Simulation summary

crystal, space group, case, functional, remark, result, measured
TiMn2S6, C2/m, at 2 GPa, PBEsol+DMFT, -, computed E_gap 0.00 eV, -
BiCrSe₂, "R3̄m, #166", -, PBEsol, -, bulk modulus K 66 GPa, -
Cu₄TaMg, "F4̄3m, #216", +0.75% (001) biaxial strain, PET-MAD-S 1.6 (machine-learned potential), -, volume 13.6 Å³/atom, -
bismuth trifluoride, "P6₃/mmc, #194", at 2.5 GPa, r2SCANh, -, onset energy of strong light absorption (abs. coeff. 10/μm) 6.763 eV; reflectivity at 589 nm 9.198 %; n at 589 nm 1.871; imaginary part of the refractive index at 589 nm 0.000; n at 193 nm 2.545; imaginary part of the refractive index at 193 nm 0.000, BiF3 (phase not stated) at ambient pressure: refractive index = 1.74 (at 589 nm)
InCu₂Sc₂, "P4/mbm, #127", -, LDA, -, volume 16.7 Å³/atom, -
PtNiNb₆, "Pm3̄, #200", -, SevenNet-l3i5 (machine-learned potential), -, enthalpy of formation -0.21 eV/atom, -
Ge₂Bi₂S₂Te₃, "R3m, #160", +1.6% (0001) biaxial strain, rev-vdW-DF2, doubtful, CBM effective mass 0.21 m_e, -
RuTaGe, "P6̄m2, #187", -, HSE06, -, bulk modulus K 246 GPa, -
Mn₂Ag₂NiO₆, "R3, #146", at 2 GPa, PBEsol+DMFT, -, computed E_gap 2.05 eV, -
Fe₅PdB₂, "Immm, #71", FM spin arrangement, HSE06, -, computed E_gap 0.00 eV, -
Pd₁₅Nb₂HfSi₃, "Cmmm, #65", under uniaxial strain of -0.8% in the [010] direction, BEEF-vdW, -, density of states within about 0.4 eV of the Fermi energy 0.642 states/eV per atom, -
cesium dichlorobromide, "P6₃/mmc, #194", -, GLLB-SC, -, CBM effective mass 1.95 m_e, -
PbNi₉Fe₂, "P4/mmm, #123", -, BEEF-vdW, -, computed E_gap 0.00 eV, -
AlZn₂CuTe₄, "Ama2, #40", -, SevenNet-0 (machine-learned potential), -, bulk modulus K 47 GPa, -
Co₃Rh, "P6̄m2, #187", -, PBEsol, -, average electron speed at the Fermi level 2.906 10⁵ m/s; spin polarization near the Fermi level -22.79 %; max. atomic spin moment m_s 1.724 μ_B, -
Cu₂Ag₂Ni₃, "C2/m, #12", -, EAM (force field), -, bulk modulus K 110 GPa, -
Ir₇Zr, "Fm3̄m, #225", under uniaxial strain of -2% in the [110] direction, GFN1-xTB (tight binding), -, volume 16.3 Å³/atom, -
K₃SeO₄F, "P4̄3m, #215", -, PET-OMat-S (machine-learned potential), -, shear modulus (VRH average) 11.95 GPa; E_VRH 31.42 GPa; single-crystal elastic constant C11 39.25 GPa; single-crystal elastic constant C12 22.84 GPa; single-crystal elastic constant C44 15.37 GPa; Voigt-Reuss-Hill Poisson ratio ν_VRH 0.315, -
K2MgIBr3, Immm, at 1.5 GPa, HSE06, -, volume 33.8 Å³/atom, -
SiCl₃, "R3̄, #148", -2.4% (0001) biaxial strain, r2SCAN+D3(BJ), -, volume 27.1 Å³/atom, -
Pd₄Mn₃, "C2/m, #12", -, PBEsol, not the ground state, density of states within about 0.2 eV of the Fermi energy 0.613 states/eV per atom; spin polarization near the Fermi level -39.59 %; shear modulus (VRH average) 53.68 GPa; E_VRH 143.7 GPa; max. atomic spin moment m_s 3.838 μ_B; Voigt-Reuss-Hill Poisson ratio ν_VRH 0.338, -
Co₂BC₃, "Fmmm, #69", -, SCAN+rVV10, doubtful: it includes the strain energy of another functional's geometry, enthalpy of formation 0.28 eV/atom, -
GaOsO₄, "P2₁/c, #14", -0.5% (100) biaxial strain, r²SCAN, -, volume 10.4 Å³/atom, -
MoTaS2Se2, P-6m2, -, rev-vdW-DF2, -, computed E_gap 0.00 eV, -